First-principles data

Task: estimate the rev-vdW-DF2 result for HCO adsorbed on Rh(100).
Answer: shortest bond from adsorbate C to surface Rh 2.04 Å, shortest bond from adsorbate O to surface Rh 2.13 Å, C-H bond length within the adsorbate 1.11 Å and C-O bond length within the adsorbate 1.35 Å